According to r²SCAN, an interstitial Ti atom in Si (global-minimum configuration found for each charge state) has a V_rel (q = +2, EF = VBM) of 10.5 Å^3, a defect relaxation volume in charge state +2 at EF = E_CBM of 4.8 Å^3, a change in formation energy per unit tensile biaxial strain in the (001) plane for charge state +2 with the Fermi level at the valence band maximum of -80 meV/%, a strain sensitivity of the defect formation energy under [110] uniaxial tensile stress, signed minimum over orientations (q = +2, Fermi level at VBM) of -38 meV/% and a max ∂E_form/∂ε for [110] uniaxial stress, tension positive, maximum taken over orientations, charge state q = +2, εF = VBM of -37 meV/%. At the HSE06 level, the Ga–vacancy complex (Ga_{In}–V_{In}) in bixbyite In2O3 (lowest-energy state along the hop path) (remark: a rival form or path lies close; not checked against measurements) shows a V_rel (q = -3, EF = VBM) of -0.7 Å^3 and a defect relaxation volume in charge state -3 at EF = E_CBM of -18.5 Å^3. According to HSE06, the C–Ti complex (C_{O}–Ti_{Hf}) in monoclinic HfO2 in P21/c, No. 14 (global-minimum configuration found for each charge state) (remark: not checked against measurements) has a V_rel (q = -2, EF = VBM) of 2.3 Å^3, a defect relaxation volume in charge state -2 at EF = E_CBM of 2.2 Å^3, a change in formation energy per unit tensile biaxial strain in the (001) plane for charge state -2 with the Fermi level at the valence band maximum of -44 meV/% and a formation energy strain slope, uniaxial tension ∥ [100], q = -2, EF − E_VBM = 0 of -84 meV/%. At the r²SCAN level, a substitutional Ir impurity at the Si site in 4H-SiC (global-minimum configuration found for each charge state) (remark: not checked against measurements) shows a V_rel (q = 0) of 6.1 Å^3, a biaxial strain coefficient of the formation energy, (001) plane, tensile strain positive, charge state q = 0 of -102 meV/% and a dE_f/dε (uniaxial stress ∥ [100], tensile ε > 0, q = 0) of -41 meV/%. At the RPBE level, a substitutional Cd dopant in Nb (remark: the same calculation in PBEsol missed its lab check) shows a trace of the relaxation volume tensor of 2.6 Å^3, a formation energy sensitivity to equibiaxial tensile strain in the (110) plane, ∂E_form/∂ε of -14 meV/% and a dE_f/dε (uniaxial stress ∥ [100], tensile ε > 0) of -8 meV/%. According to HSE06, a substitutional Si dopant in diamond (C) (global-minimum configuration found for each charge state) has a V_rel (q = 0) of 8.8 Å^3, a biaxial strain coefficient of the formation energy, (001) plane, tensile strain positive, charge state q = 0 of -457 meV/% and a dE_f/dε (uniaxial stress ∥ [110], tensile ε > 0, q = 0) of -226 meV/%. At the r²SCAN level, the B–vacancy complex (B_{Si}–V_{N}) in beta-Si3N4 (global-minimum configuration found for each charge state) (remark: not checked against measurements) shows a V_rel (q = +2, EF = VBM) of -0.1 Å^3, a defect relaxation volume in charge state +2 at EF = E_CBM of 4.5 Å^3, a change in formation energy per unit tensile biaxial strain in the (001) plane for charge state +2 with the Fermi level at the valence band maximum of -190 meV/%, a strain sensitivity of the defect formation energy under [100] uniaxial tensile stress, signed minimum over orientations (q = +2, Fermi level at VBM) of -90 meV/% and a max ∂E_form/∂ε for [100] uniaxial stress, tension positive, maximum taken over orientations, charge state q = +2, εF = VBM of -4 meV/%. According to HSE06, a substitutional Co impurity at the B site in BN in F-43m, No. 216 (global-minimum configuration found for each charge state) (remark: the spin is unsure; not checked against measurements) has a V_rel (q = 0) of 8.4 Å^3, a lowest (most negative or least positive) strain derivative of the formation energy among defect orientations, (001) biaxial tension, q = 0 of -424 meV/%, an upper bound over defect orientations of the formation energy change per unit tensile biaxial strain in the (001) plane, defect charge 0 of -286 meV/%, a minimum ∂E_form/∂ε over orientations, uniaxial tension along [110] with lateral relaxation, charge state 0 of -214 meV/% and a dE_f/dε for uniaxial stress ∥ [110] (ε > 0 in tension, q = 0, max. over orientations) of -144 meV/%. According to DD-r²SCAN, Ga on Zn's site next to a vacancy of Zn in InGaZnO4 in P2/m (with its cations ordered, in its lowest form at each charge) (remark: not checked against measurements) has a V_rel (q = -1, EF = VBM) of -3.4 Å^3, a defect relaxation volume in charge state -1 at EF = E_CBM of -7.1 Å^3, a change in formation energy per unit tensile biaxial strain in the (001) plane for charge state -1 with the Fermi level at the valence band maximum of -34 meV/% and a formation energy strain slope, uniaxial tension ∥ [100], q = -1, EF − E_VBM = 0 of -3 meV/%. According to r²SCAN, O on N's site next to Y on Al's site in wurtzite AlN in P63mc (in its lowest form at each charge) (remark: not checked against measurements) has a V_rel (q = +1, EF = VBM) of 11.1 Å^3, a defect relaxation volume in charge state +1 at EF = E_CBM of 17.8 Å^3, a change in formation energy per unit tensile biaxial strain in the (001) plane for charge state +1 with the Fermi level at the valence band maximum of -181 meV/%, a strain sensitivity of the defect formation energy under [100] uniaxial tensile stress, signed minimum over orientations (q = +1, Fermi level at VBM) of -79 meV/% and a max ∂E_form/∂ε for [100] uniaxial stress, tension positive, maximum taken over orientations, charge state q = +1, εF = VBM of -35 meV/%. At the DD-r²SCAN level, a substitutional N impurity at the O site in theta-Al2O3 (global-minimum configuration found for each charge state) (remark: not checked against measurements) shows a V_rel (q = 0) of 2.6 Å^3. At the r²SCAN level, O trapped at a vacancy of Al in NiAl in Pm-3m (O next to 4 Al and 1 Ni, one Ni atom moved from its own site to a site of Al) (remark: rough, from a coarse k-mesh) shows a trace of the relaxation volume tensor of -2.6 Å^3. At the r²SCAN level, the F–vacancy complex (F_{O}–V_{O}) in ordered Hf0.5Zr0.5O2 in Pc, No. 7 (ordered alloy, ground-state structure in each charge state) (remark: not checked against measurements) shows a V_rel (q = 0) of 0.0 Å^3. At the r²SCAN level, a substitutional vanadium dopant complexed with the vacancy in Al (lowest-energy state along the hop path) (remark: the same calculation in PBEsol missed its lab check) shows a trace of the relaxation volume tensor of -7.4 Å^3. At the DD-r²SCAN level, the Ge–vacancy complex (Ge_{Zr}–V_{O}) in m-ZrO2 (global-minimum configuration found for each charge state) (remark: not checked against measurements) shows a V_rel (q = +2, EF = VBM) of -3.4 Å^3, a defect relaxation volume in charge state +2 at EF = E_CBM of -2.8 Å^3, a change in formation energy per unit tensile biaxial strain in the (001) plane for charge state +2 with the Fermi level at the valence band maximum of 180 meV/% and a formation energy strain slope, uniaxial tension ∥ [100], q = +2, EF − E_VBM = 0 of 83 meV/%. At the r²SCAN level, an interstitial C atom in CaSi2 in R-3m, No. 166 (remark: a host atom left its site as it relaxed) shows a relaxation volume V_rel calculated with a supercell of 192 lattice sites of 13.1 Å^3, a distance from the point-defect atom to the closest silicon atom of 1.81 Å and a Bader charge on the C point-defect atom of -2.69 e.